Computed values

| crystal | symmetry | theory | density of states at the Fermi level [per eV per atom] |
|---|---|---|---|
| ScHfPd3 | C2/m | DFT-r2SCAN | 0.44 |
| TiNb4Rh5 | P4/mmm, no. 123 | DFT-r2SCAN | 0.73 |
| CaPd2As2 | P4/mmm, no. 123 | DFT-r2SCAN | 0.30 |
| Sc4Mo2Zn3C3 | C2/c, no. 15 | DFT-r2SCAN | 0.48 |
| TbV4Fe8 | I4/mmm, no. 139 | DFT-r2SCAN | 0.54 |
| Y2Sc4Ge3O2 | I4/mmm | DFT-r2SCAN | 0.47 |
| La3Ni2In7 | Cmmm, no. 65 | DFT-r2SCAN | 0.57 |
| LaNiPdSi2 | I-4m2, no. 119 | DFT-r2SCAN | 0.61 |
| Au5ZnBi | P4/mmm | DFT-r2SCAN | 0.28 |
| AgCr2S4 | C2/m, no. 12 | DFT-r2SCAN | 0.40 |
| LuIn2Sn | P4/mmm, no. 123 | DFT-r2SCAN | 0.43 |
| Ti3TaC4 | Cmmm | DFT-r2SCAN | 0.21 |
| Mo4Ga20Te | I4/m, no. 87 | DFT-r2SCAN | 0.30 |
| Ti2Se3 | R-3c, no. 167 | DFT-r2SCAN | 0.21 |
| Hg2InCl | Cmcm, no. 63 | r²SCAN+rVV10 | 0.13 |
| Mg4RuIrGe2 | P-6m2 | DFT-r2SCAN | 0.51 |